Calculated properties

Compound & Space group & Method & Remark & Highest optical phonon frequency at Γ [1/cm] \\
\hline
ordered Cd0.5Hg0.5Te & R3m, No. 160 & Stillinger-Weber (force field) & without LO-TO splitting & 198 \\
RuIr intermetallic & P-6m2, No. 187 & CHGNet 0.3.0 (machine-learned potential) & without LO-TO splitting & 148 \\